Computed values

We ran r2SCAN ΔSCF on r2SCAN+rVV10 geometries on an O atom (in C5H7O2; bonded to C, and to 2 Hf of the surface) of reacted acetylacetone (enol) (split into C5H7O2 (on Hf) and H (on N)) on aminated (001)-oriented monoclinic HfO2 with surface densities of 3.8 nm⁻² for bridging NH2 and 3.8 nm⁻² for bridging OH (coverage 0.95 × 10¹⁴ cm⁻²) (remark: its lab check passed, but had no case like this; the surface is metastable, as it has a lower form; other products may be lower) and found that its O 1s XPS binding energy referred to the vacuum level of the surface before adsorption and calibrated to a single measured peak is 536.65 eV, its O 1s binding energy shift relative to the substrate peak is 1.94 eV, its O 1s initial-state shift vs. the substrate line is 1.28 eV and its screening component of the substrate-referenced oxygen 1s binding-energy shift is 0.66 eV.
When a surface O atom (bonded to H and 2 Al, and to Hf of the adsorbate; 0.1 Å above the adsorbate-free surface's top heavy atom; one of 2 alike) beside the adsorbed product of the step O-H* + Hf(OMe)4 → O-Hf(OMe)3* + MeOH on hydroxylated (0001) surface of α-Al2O3 with a bridging OH density of 15.3 nm⁻² (coverage 0.73 × 10¹⁴ cm⁻²) is calculated with PBEsol ΔSCF on r2SCAN+rVV10 geometries (remark: its lab check passed, but had no case like this; the product may have lower forms), the O 1s XPS binding energy referred to the vacuum level of the surface before adsorption and calibrated to a single measured peak is 536.25 eV and the O 1s binding energy shift relative to the substrate peak is 1.91 eV.
We ran PBEsol ΔSCF on r2SCAN+rVV10 geometries on an O atom (in CH3O3S; bonded to S, and to Si of the surface) of the adsorbed product of the step OH* + MeSO3H → O3SMe* + H2O on amorphous SiO2 with 4.1 OH per nm² (coverage 0.69 per nm²) (remark: its lab check passed, but had no case like this; one small patch, and a learned potential made the glass; the surface is metastable, as it has a lower form; the product may have lower forms) and found that its O 1s XPS binding energy referred to the vacuum level of the surface before adsorption and calibrated to a single measured peak is 539.37 eV and its O 1s binding energy shift relative to the substrate peak is 1.21 eV.